crystal; system; method; remark; log10 of the reaction probability per collision from the gas (300 °C, if the layer doesn't block it)
(CH3)2NNH2* dissociation to CH3N(CH2)NH2* + H* on Cl/Mo(110) with 8.0 Cl atoms/nm²; 1.12 nm² surface supercell; harmonic transition-state theory on r2SCAN+rVV10//rev-vdW-DF2; "the same calculation in rev-vdW-DF2 missed its lab check on clean surfaces' barriers; the barrier may be too high, as the path starts above the reactants' lowest state; may be too fast, as any rise to the separated fragments isn't counted"; -10.5